Simulation summary

r2SCAN+rVV10 predicts that a boron atom occupying a platinum lattice site (B_Pt) in 1T-PtSe₂ (1 in every 9 substituted) (remark: doubtful: it includes the strain energy of another functional's geometry) has a substitution energy of 2.59 eV.

LDA predicts that orthorhombic TeSe (space group #19) (remark: doubtful) has an electronic DOS in a window of about ±0.4 eV centered on the Fermi energy of 0.405 states/eV per atom.

HSE gives Sc substituting for Ca in CaIrFeGe2 (space group I-4m2) (1 in 5) a substitution energy of -0.01 eV.

GGA-PBEsol predicts that Li2SiSe3 (space group Cmc21) has a theoretical density of 3.406 g/cc, a mean nearest-neighbor separation of 2.343 Å, a length of lattice vector a of 12.16 Å, a b-axis length of 7.102 Å, a lattice parameter c of 6.296 Å and a nearest-neighbor distance averaged over Se atoms of 2.264 Å.

HSE gives tetragonal Rh₅Cu (101) (space group #123) (thickness t = 7.8 Å) an electronic DOS in a window of about ±0.2 eV centered on the Fermi energy of 0.878 states/eV per atom.

r²SCAN gives a bromine atom occupying a sulfur lattice site (Br_S) in orthorhombic KNaS (space group #62) (1 in every 8 substituted) a length of lattice vector a of 7.940 Å, a b-axis length of 4.674 Å, a lattice parameter c of 8.563 Å, an average nearest-neighbor distance at the 9-coordinate dopant site of 3.296 Å and a volume change per atom of 6.215 %.

r²SCAN predicts that the (010) surface of Ba4Ag2N (space group P21/m) (11.5 Å film) (remark: doubtful: the cells may differ in a second way, such as a distortion that only some of them made, so their differences needn't come from the stated change) has a work function Φ of 2.15 eV.

GGA-PBEsol predicts that a vanadium atom occupying a silicon lattice site (site 2 of 4) in triclinic SiO₂ (space group #1) (1 in every 16 substituted) has a substitution energy of 2.34 eV.